Computed values

Formula	Space group	Case	Functional	Remark	Result
exchange reaction Ga(C2H5)3(g) + SiH2Cl2(g) → Ga(C2H5)2Cl(g) + SiH2ClCH2CH3(g)	-	-	transition-state theory with Eckart tunneling on r2SCAN-D4//ωB97X-D3(BJ)	not checked against measurements	log₁₀[k_∞(100 °C)/(cm³ molec⁻¹ s⁻¹)] -26.8; log₁₀[k_∞(200 °C)/(cm³ molec⁻¹ s⁻¹)] -24.4; log₁₀[k_∞(300 °C)/(cm³ molec⁻¹ s⁻¹)] -22.9; log₁₀[k_∞(400 °C)/(cm³ molec⁻¹ s⁻¹)] -21.7
amorphous Al2O3 surface bearing 7.2 OH groups per nm²	-	reaction O-[C3H9Si]* + MoO2Cl2 → O-MoOCl2(O[C3H9Si])* at a full inhibitor layer of chlorotrimethylsilane (bound by SiMe3Cl + H* → SiC3H9* + HCl; 2.7 per nm²), supercell area 1.11 nm², p_gas = 10 Pa	transition-state theory on optB88-vdW//r2SCAN+rVV10	not checked against measurements; one patch of a glass that a learned potential made; the slab has a lower form; with estimated vibrations	log10(k/s⁻¹) from the adsorbed state at 400 °C 1.8
gamma-InSe	R3m	interstitial Al	DD-RSH-CAM	the guest may have taken a host atom's site; this charge state isn't settled	nearest-neighbor Al-Se distance (charge state +2) 2.41 Å
bare W(110) slab	-	Cl atom (in Cl3Mo; bonded to Mo, and to 2 W of the surface) of the adsorbed product of the step MoCl4* → MoCl3* + Cl* (earlier: MoCl5 dissociates at its bond to Cl), adsorbate coverage of 0.88 per nm²	PBEsol ΔSCF on r2SCAN+rVV10 geometries	not checked against measurements; the product may have lower forms	Cl 2p3/2 binding energy plus the adsorbate-free surface's work function minus the 2p3/2 binding energy of Cl bonded to H in gaseous HCl -3.55 eV